DFT results

| compound | space group | case | method | remark | result |
|---|---|---|---|---|---|
| RuTiGe2O8 | Imm2, no. 44 | - | r2SCAN | doubtful | effective mass of electrons 2.67 m_e |
| ScYN2 | - | thin (110)-oriented layer, ~10 Å thick ({100} of the parent cubic lattice), outermost Y replaced by In | LDA | - | ionization energy 4.64 eV |
| Zn2CuMn(110) surface | P4/mmm, no. 123 | 7.7-Å-thick slab | PBE | - | electron work function 4.31 eV |
| IrRhO4(010) surface | Cmmm, no. 65 | 6.4-Å-thick slab | PBEsol | - | N(E) within ~0.2 eV of EF 0.651 states/eV per atom |
| Na2Se3(110) surface | Cmc2_1, no. 36 | 17.3-Å-thick slab | PBEsol | - | CBM depth below vacuum 4.03 eV |
| Al3GaP2As2 | P1, no. 1 | neutral P-on-As antisite defect (P(As)) (next to 2 Al and 2 Ga), 32-atom supercell, elemental reference states | PET-OMAD-S (machine-learned potential) | - | formation energy -0.21 eV |
| AsI3 | R-3 | - | LDA | - | effective mass of electrons 0.43 m_e |
| GaSe | - | Ge incorporated on the Ga sublattice (Ge(Ga)) in a sheet, substitution level 1/18 | PBE | - | substitution energy 1.57 eV |